According to rev-vdW-DF2, Al(N(CH3)2)2Cp adsorbed on Al-terminated D023-ZrAl3(110) has a maximum C–C bond distance in the adsorbate of 1.45 Å.
At the DFT (r2SCAN) level, an O vacancy with added H near the interface of monoclinic HfO2(001) on amorphous SiO2 (0.7 Å into the monoclinic HfO2 from interface 1) (remark: one site in one model; shallow levels aren't counted; the passivant doesn't stay bonded at the defect; includes a wider rearrangement of the stack; its rebonding leaves an atom further out short of a bond; its depth differs with its charge) shows a stable charge q for EF at the VBM of monoclinic HfO2 of 3 e and a lowest-formation-energy charge state for EF at the conduction band edge of m-HfO2 of -1 e.
According to TASK on r2SCAN+rVV10 geometries, the TiN/Al0.67Sc0.33N/TiN stack in short circuit ((0001)-oriented wurtzite film, Ti-terminated (111) electrodes) (8 cation planes thick, ordered alloy with zigzag chains of the rarer cation, rock-salt TiN strained to fit the film, abrupt single-domain model, with Al in place of all the outermost cations at its top interface, polarized away from the top interface) (remark: the same calculation in HSE06 missed its lab check; the electrode is strained by up to 5.6%) has a φBn at the interface where P points from the electrode into the film of 1.02 eV, an electron Schottky barrier height with polarization pointing toward the interface of 2.14 eV, a hole barrier height for polarization directed away from the interface of 3.12 eV and a hole Schottky barrier height with polarization pointing toward the interface of 2.00 eV.
According to optB86b-vdW on r2SCAN geometries, interstitial lithium (Li_i) diffusion in zirconium [No. 194] (remark: the same calculation in r2SCAN missed its lab check) has a maximum saddle-point energy along the path, referenced to the guest atom on a substitutional site of 1.80 eV.
According to DFT (r2SCAN), the magnesium-nitrogen pair (Mg_Hf–N_O) in HZO [No. 7] (polar orthorhombic phase, Hf and Zr in alternate (001) planes, charge +3, at a 3-fold site of O, C1 symmetry, atom: the defect's N, with 2 O, 1 Hf and 1 Mg as neighbours) has an Einstein frequency along the stiffest axis (all other atoms fixed) of 1040 cm^-1, an Einstein wavenumber along the intermediate principal axis (all other atoms fixed) of 999 cm^-1 and a lowest vibrational wavenumber from the single-atom partial Hessian (all other atoms frozen) of 437 cm^-1.
At the r2SCAN+rVV10 level, the etch step (*O)3Si(OH) + H2O(g) → (*O)2Si(OH)2 + *OH (H2O breaking the Si-O back bond) on a-SiO2 (1.4 free OH nm⁻²) (at the Si atom initially coordinated to four O atoms at 1.62, 1.63, 1.65 and 1.66 Å, breaking the 1.66 Å bond, 1.45 nm² supercell) (remark: one patch of a glass that a learned potential made; one site of one small amorphous model; the surface is metastable, as it has a lower form) shows a highest occupied orbital energy of the initial slab on the absolute vacuum scale of -8.00 eV, a position of the slab's lowest empty level prior to reaction, with the vacuum level set to zero of -2.21 eV and a Δμ⊥ per cell (initial surface → adsorbed products, outward positive) of 0.01 e Å.
At the r2SCAN+rVV10 level, a regular Sn-Al bond with added 2 H near the interface of amorphous Al2O3 on SnO(001) (0.7 angstroms inside the SnO from interface 1) (remark: one site in one model; the passivant doesn't stay bonded at the defect; the defect moves or rebonds away from this site; this method missed its lab check) shows a d(O-H), q = +2 of 0.978 Å, an oxygen–hydrogen harmonic stretching wavenumber, charge state +2 of 3438 cm^-1, an O-H stretch wavenumber with anharmonic correction, charge +2 of 3152 cm^-1, a harmonic vibrational frequency of the O-D stretch, charge +2 of 2503 cm^-1 and an anharmonic O-D stretching frequency, charge state +2 of 2352 cm^-1.
At the PBE0-D3(BJ) on r2SCAN+rVV10 geometries level, the reaction Sn-O + NH3 → Sn-NH2 + H-O of one molecule with one Sn-O bond in amorphous phase of SnO2 (one typical bond, r = 2.06 Å, θ(Sn–O–Sn) = 119°/131° to it, nearest neighbors of attacked Sn: 5 O, of leaving O: 3 Sn) (remark: not checked against measurements; a learned potential made the glass; other bonds change too; the search is unsure in glasses with a metal) shows an encounter complex energy relative to the infinitely separated molecule and glass of 1.81 eV.
At the r2SCAN on r2SCAN+rVV10 geometries level, the reaction Si-O + CH3OH → Si-OCH3 + H-O of one molecule with one Si-O bond in amorphous silicon oxycarbide with 9% C and no H (modelled as Si42C10O64) (at one 1.63 Å bond picked as typical, with the attacked Si bonded to 4 O, and the leaving O to 2 Si at an angle of 134° to the bond) (remark: barely checked against measurements; the glass is a bond-switching model; probably about 0.2 eV too low, to judge by coupled cluster on molecules) shows a saddle-point energy (isolated molecule + pristine glass taken as zero) of 1.75 eV and an Ea (from the molecule's lowest state next to the bond) of 2.03 eV.
At the harmonic transition-state theory on optB88-vdW//rev-vdW-DF2 level, the conversion of surface-bound Zn(C2H5)2 and WOF4 into surface-bound Zn(C2H5)2F and WOF3 on W(110) (remark: the same calculation in rev-vdW-DF2 missed its lab check on barriers; only an estimate, as no saddle converged; further bonds break past the saddle) shows a log10 of the forward rate constant in s⁻¹ at 200 °C, per site at unit coverages of -9.9, a log10 of the forward rate constant in s⁻¹ at 300 °C, per site at unit coverages of -5.9 and a log10 of the forward rate constant in s⁻¹ at 400 °C, per site at unit coverages of -3.0.
According to harmonic transition-state theory on rev-vdW-DF2, the ALD surface step HI* + O* → OH* + I* on Mo(110) with 10.7 nm⁻² of preadsorbed O (periodic surface cell of 1.12 square nanometres) (remark: this method missed its lab check on clean surfaces' barriers; the layer has a lower arrangement that the search missed) has a log10 of the forward rate constant in s⁻¹ at 200 °C, per site at unit coverages of 5.7, a log10 of the forward rate constant in s⁻¹ at 300 °C, per site at unit coverages of 6.9, a log10 of the forward rate constant in s⁻¹ at 400 °C, per site at unit coverages of 7.8 and a base-10 logarithm of the per-site reverse rate constant in s⁻¹ at 300 °C and unit coverages of -2.3.
According to DFT (r2SCAN), an O atom (bonded to 2 In and 2 Zn; to 1 In and 3 Zn without the defect; 3.24 Å from the defect) at an O vacancy with one H 3.7 Å away (charge -1; as H on metal; the missing O was bonded to 2 Ga and 1 Zn; the metals nearest to the vacant site are Zn at 1.4 Å, In at 1.9 Å, Zn at 2.3 Å, Ga at 3.0 Å and Zn at 3.3 Å) in amorphous phase of In-Ga-Zn-O with 1:1:2 cation stoichiometry (remark: not checked against measurements; a learned potential made the glass; metals trap two of the electrons, and in HSE06 such forms are almost never as stable as charge +1; without the cell's charged background, about 0.2 eV higher per unit of positive charge; with the core hole its sign may differ) has an O 1s BE shift (initial state only) vs. mean O BE of the defect-free film of -0.43 eV and a change in the atom's initial-state O 1s binding energy on introducing the defect of -0.54 eV.